Ta4O in I4/mmm, (101) surface by DFT (PBEsol) -> E$_{vac}$ − E$_F$ 4.45 eV
hexagonal LiYSi(10-13) surface in P6$_3$/mmc, #194 by DFT (PBEsol) -> E$_{vac}$ − E$_F$ 3.01 eV
rhombohedral CsIn$_2$SbAs(10-14) surface in R-3m, #166 by r2SCAN+rVV10 -> E$_{vac}$ − E$_F$ 3.49 eV
orthorhombic PbP(0 0 1) surface in Pmma, #51 by r2SCAN meta-GGA -> E$_{vac}$ − E$_F$ 3.75 eV